NiMoO3 [Pnma] | r²SCAN+U | density: 6.37 g/cm³ | energy above competing phases: 133 meV/atom
Nb3N2 [R-3c] | PBEsol | density: 8.36 g/cm³ | states at Fermi level: 0.53 per eV per atom
MnSbO(BO3) [Pnma] | r²SCAN+U | density: 4.50 g/cm³ | energy above competing phases: 38 meV/atom
ZnFeAuSe3 [Cm] | r²SCAN+rVV10 | density: 6.62 g/cm³ | energy above competing phases: 97 meV/atom | cohesive energy: 3.44 eV/atom
Ag2Cu2O2(SeO3) [P-1] | r²SCAN+rVV10 | density: 6.46 g/cm³ | energy above competing phases: 97 meV/atom | cohesive energy: 3.73 eV/atom
ScNbF7 [Imma] | r²SCAN+rVV10 | density: 3.11 g/cm³ | energy above competing phases: 51 meV/atom | cohesive energy: 5.58 eV/atom
Nb2Cu2B [Cm] | r2SCAN | density: 8.34 g/cm³ | energy above competing phases: 66 meV/atom | cohesive energy: 5.67 eV/atom | states at Fermi level: 0.37 per eV per atom
YNbO3 [I4/mmm] | r2SCAN | density: 6.28 g/cm³ | energy above competing phases: 234 meV/atom | cohesive energy: 6.87 eV/atom | states at Fermi level: 0.08 per eV per atom
PrBi2O4Cl [P4/mmm] | r²SCAN+rVV10 | density: 7.87 g/cm³ | energy above competing phases: -56 meV/atom
CaNiIn2O5 [Pbam] | r²SCAN+U | density: 6.29 g/cm³ | energy above competing phases: 65 meV/atom
Ba3Mn2Sc2Si2O5 [I4/mmm] | r2SCAN | density: 4.95 g/cm³ | energy above competing phases: 32 meV/atom | cohesive energy: 5.49 eV/atom | states at Fermi level: 0.24 per eV per atom
Pd7Hf2Ta2Se12 [C2/m], no spin | r²SCAN+rVV10 | density: 8.24 g/cm³ | cohesive energy: 4.76 eV/atom | states at Fermi level: 0.306 per eV per atom